Calculated properties

ordered Ga₀.₅Al₀.₅Sb (space group P3m1) by r2SCAN -> calculated Eg^dir 0.486 eV
CdIn₂SnO₆ (space group R3), [1-100] axis strained by +3%, remaining dimensions unchanged by MS1 -> calculated energy band gap 1.19 eV
Ni3Se5O (space group R3) by rVV10 -> heat of formation -0.29 eV atom⁻¹
B3 beryllium monosulfide, biaxial ε∥ = -1%, (110) plane by PBEsol -> wavenumber of the lowest-lying optical phonon at the Brillouin zone centre (negative if imaginary) 585.4 cm^-1